Simulation summary

Crystal, Space group, Method, Volume per atom [Å^3/atom]
ordered MgGe0.5Si0.5O3, R3, GGA-PBEsol, 9